## ordered AlSb0.125As0.875 [F-43m], Pd-for-Al substitution (Pd_Al), site 16e of an ordered alloy, neighbours 3×As and 1×Sb, ⟨d⟩ = 2.49 Å
r2SCAN with HSE06 band edges results
remark: less sure for a partly filled d or f shell; a charge may not be stable; a lower state may be missing
transition level above valence band (-1/-2): 1.63 eV
transition level below conduction band (-1/-2): 0.02 eV

## non-crystalline Ga2O3, H atom (of a hydroxyl; nearest O at 0.979 and 2.00 Å; its O has Ga at 1.82 Å (which has 4 O), Ga at 2.04 Å (4 O)) at interstitial H (charge -1; as a hydroxyl; nearest metals Ga at 2.4 Å, Ga at 2.6 Å, Ga at 3.0 Å, Ga at 3.4 Å and Ga at 3.4 Å)
r2SCAN meta-GGA results
remark: such values missed their lab check, which had only other elements; a learned potential made the glass; metals trap two of the electrons; includes a lasting rearrangement of the glass
quadrupole coupling C_Q of ²H: 0.254 MHz
field-gradient asymmetry η: 0.07

## silicon (Si) [Fd-3m], Pt interstitial at the interstitial-type Frank partial dislocation, Burgers vector 1/3⟨111⟩, line along ⟨110⟩, fault plane (111), core structure: 5/7 ring, with every atom fourfold, one defect per 15.4 Å of line
r2SCAN meta-GGA results
remark: this method missed its lab check
binding energy to the dislocation (positive if they attract, Fermi level 0.16 eV above the valence band): 1.91 eV
binding energy to the dislocation (positive if they attract, Fermi level 0.42 eV above the valence band): 1.91 eV

## the reactant complex of the gas-phase oxygen transfer Ru(cymene) + N2O → RuO(cymene) + N2, triplet; cymene: p-cymene
ωB97X-D3(BJ) results
Ru-N distance (additional bond between the two reactants): 2.21 Å
Ru-N Mayer bond order (additional bond between the two reactants): 0.42
total Hirshfeld charge on the first reactant's atoms: 0.39 e
net spin population on the first reactant's atoms: 1.03